Calculated properties

formula	theory	C-H bond length in the transition state (breaking bond) [Å]	forming H-O bond distance at the TS [Å]	TS imaginary mode frequency with a frozen slab (absolute value) [cm^-1]	net adsorbate charge at the transition state from Bader analysis [e]	ZPE correction to Ea,fwd [eV]
c-[C(C)CCHCHCHCH]* + O* → c-[C(C)CCCHCHCH]* + OH* on Ru(10-15)	rev-vdW-DF2	1.43	1.24	1528	-1.88	-0.15